MACE-MPA-0 (machine-learned potential) gives GeV7C7Sn [P3m1] a formation energy of 0.08 eV/atom.

revPBE+D3(BJ) predicts that LiBiO2 [R-3m] has a calculated band gap of 1.28 eV.

PBEsol0 gives ordered Ge₀.₆₂₅Si₀.₃₇₅ [P3m1, trigonal] (uniaxial [112̄0] strain of -0.8%) a calculated smallest direct gap of 1.612 eV.

r2SCAN predicts that Fe₇O₈ [R3̄m, rhombohedral] (uniaxial [0001] strain of -3%) has a density of states within about 0.4 eV of the Fermi level of 0.605 states/eV per atom, a spin polarisation near the Fermi level of -28.29 % and a largest spin moment on one atom of 3.863 μB.

PBEsol gives AlSc₂LuN₄ [I4/mmm, tetragonal] (under 6 GPa) a volume of 10.8 Å³/atom.

SevenNet-l3i5 (machine-learned potential) gives Ti₃Sr₂BaO₉ [P3̄m1, trigonal] a formation energy of -3.12 eV/atom.

BLYP predicts that Hg4SSe2Te [Cm] has a calculated band gap of 0.00 eV.

PBEsol predicts that γ′-Fe₄C [Pm3̄m, cubic] (uniaxial [110] strain of +0.8%) has a density of states within about 0.2 eV of the Fermi level of 1.037 states/eV per atom, a spin polarisation near the Fermi level of -75.58 % and a largest spin moment on one atom of 2.975 μB.

HSE06 predicts that ZrSiC₂ [P3m1, trigonal] (P3m1-type order, 38% pairs of dissimilar atoms) has a calculated band gap of 0.78 eV.

GFN1-xTB (tight binding) gives Ge5Si [Imm2] (+1.5% biaxial strain in the (001) plane) (remark: without LO-TO splitting) a highest zone-center phonon frequency of 302 cm-1.

PBEsol predicts that Ni₂CoFe₂ [R3̄m, rhombohedral] ((0001) biaxial strain, ε = -1.5%) has a density of states within about 0.2 eV of the Fermi level of 1.227 states/eV per atom, a spin polarisation near the Fermi level of -39.27 %, a largest spin moment on one atom of 2.252 μB, an energy relative to the unstrained cell of 7.557 meV/atom and a mean in-plane stress, positive in tension of -6.637 GPa.

PBE predicts that TiVSiGe [Pmm2] has a formation energy of -0.33 eV/atom.